Simulation summary

Calculations on the cross-layer N_SV_S complex in suspended monolayer 2H-MoS2 with HSE06 hybrid DFT (remark: such sites, shapes and spins missed their lab check) yield a net spin magnetic moment (q = +1) of 0.0 Bohr magnetons, a shortest N–Mo bond length, charge state +1 of 1.92 Å, a Bader charge on N (q = +1) of -1.34 e, a net spin magnetic moment (q = 0) of 1 Bohr magnetons, a shortest N–Mo bond length, charge state 0 of 1.92 Å and a Bader charge on N (q = 0) of -1.33 e.
With HSE06 hybrid DFT, we obtain for oxygen vacancy with incorporated nitrogen near the interface between amorphous HfO2 and the amorphous In2O3 beneath it (within non-crystalline HfO2, 0.0 Å from interface no. 1) (remark: one site in one model) a net spin magnetic moment in charge state 0 of 1 Bohr magnetons, a N–Hf bond length, the shortest bond of the N atom, in charge state 0 of 2.183 Å, an IAO charge of the N atom, charge state 0 of -0.73 e and a largest atomic Hirshfeld spin population, on N, charge state 0 of 0.63 Bohr magnetons.
Calculations on an O vacancy with added NH near the interface of amorphous SiO2 on amorphous InGaZnO4 (model 2) (1.7 Å into the amorphous SiO2 from interface 1) with HSE06 hybrid DFT (remark: one site in one model) yield a net spin magnetic moment in charge state +1 of 1 Bohr magnetons and a largest atomic Hirshfeld spin population, on N, charge state +1 of 0.74 Bohr magnetons.
Calculations on C on Si's site near the interface of nitrided SiO2 on 4H-SiC(11-20) (in 4H-SiC, 3.7 Å from interface 2, site coordinated by 4 C) with HSE06 hybrid DFT (remark: one site in one model) yield a net spin magnetic moment in charge state -1 of 1 Bohr magnetons, a distance from the C atom to its nearest bonded neighbour, C, charge state -1 of 1.561 Å, an IAO charge of the C atom, charge state -1 of -0.02 e and a largest atomic Hirshfeld spin population, on C, charge state -1 of 0.45 Bohr magnetons.
With HSE06 hybrid DFT, we obtain for a Si dangling bond (backed by three Si) near the interface of SiO2 on Si(001) under 1.5% biaxial tension (Si side of interface 2, d = 0.9 Å) (remark: one site in one model) a net spin magnetic moment in charge state -1 of 0.00 Bohr magnetons, a distance from the Si atom to its nearest bonded neighbour, Si, charge state -1 of 2.399 Å and an IAO charge of the Si atom, charge state -1 of -0.29 e.
With HSE06 hybrid DFT, we obtain for a near-interfacial V_Si center in a Si4O5N2-on-Si(001) stack (5.0 Å on the Si side of interface 2, site bonded to 4 Si atoms) (remark: one site in one model) a net spin magnetic moment in charge state +2 of 0.00 Bohr magnetons and a nearest Si–Si spacing across the vacancy for q = +2 of 2.60 Å.
Calculations on oxygen vacancy with incorporated nitrogen near the interface between amorphous Al2O3 and the amorphous InGaZnO4 beneath it (within non-crystalline Al2O3, 0.6 Å from interface no. 1) with HSE06 hybrid DFT (remark: one site in one model) yield a net spin magnetic moment in charge state 0 of 1 Bohr magnetons, a N–Al bond length, the shortest bond of the N atom, in charge state 0 of 1.875 Å, an IAO charge of the N atom, charge state 0 of -0.76 e and a largest atomic Hirshfeld spin population, on N, charge state 0 of 0.72 Bohr magnetons.
With HSE06 hybrid DFT, we obtain for an O vacancy near the interface of ZrO2/SiO2 on Si(001) (0.1 Å into the amorphous SiO2 from interface 1, the upper (001) face of Si against SiO2, at a site bonded to 2 Si) (remark: one site in one model) a net spin magnetic moment in charge state 0 of 0.00 Bohr magnetons and a nearest Si–Si spacing across the vacancy for q = 0 of 2.49 Å.
With HSE06 hybrid DFT, we obtain for a near-interfacial V_Si center in a HfO2-on-Si(001) stack (4-fold Si-coordinated site in Si, 4.6 Å away from interface 1, where the upper Si(001) face meets HfO2) (remark: one site in one model; the defect moves or rebonds away from this site) a net spin magnetic moment in charge state 0 of 0.00 Bohr magnetons and a nearest Si–Si spacing across the vacancy for q = 0 of 2.34 Å.
Calculations on Y substitutional at the Mo site of freestanding single-layer 2H-MoSe2 with HSE06 hybrid DFT (remark: the spin is unsure; may be a broken-symmetry spin state; such sites, shapes and spins missed their lab check) yield a net spin magnetic moment (q = -1) of 0.0 Bohr magnetons.
Calculations on a vacant Si site near the interface between a pseudomorphic Si0.5Ge0.5 layer and its Si(001) substrate (Si0.5Ge0.5 side of interface 1, d = 2.1 Å, NN = 2 Ge + 2 Si) with HSE06 hybrid DFT (remark: one site in one model) yield a net spin magnetic moment in charge state 0 of 0.00 Bohr magnetons and a smallest Si-Ge spacing across the vacancy for defect charge 0 of 2.89 Å.
Calculations on interstitial O near the interface of SiO2 on Si3N4 (3.2 Å into the amorphous Si3N4 from interface 1, bonded to 2 Si at charge 0, bonded to 2 Si at charge -2) with HSE06 hybrid DFT (remark: one site in one model) yield a net spin magnetic moment in charge state -1 of 1 Bohr magnetons, an O–Si bond length, the shortest bond of the O atom, in charge state -1 of 1.619 Å, an IAO charge of the O atom, charge state -1 of -0.88 e and a largest atomic Hirshfeld spin population, on N, charge state -1 of 0.72 Bohr magnetons.